{"compound": "pyrite-type MgTe2", "space_group": "Pa-3", "system": "at 600 K", "method": "r2SCAN+rVV10", "frequency ω at which the normalized cumulative κL reaches 50% [1/cm]": 52, "frequency ω at which the normalized cumulative κL reaches 90% [1/cm]": 84}